Simulation summary

- Lu2MnAu2 (space group P4/mbm): DFT-r2SCAN enthalpy of formation -0.65 eV/atom
- CoOF (space group #84): r2SCAN+U volume per atom 10.4 Å3/atom
- MgMn$_{2}$SbO$_{6}$ (space group #1): DFT-r2SCAN enthalpy of formation -2.05 eV/atom
- LiPO3 (space group I-42d): DD-r2SCANH calculated band gap 10.60 eV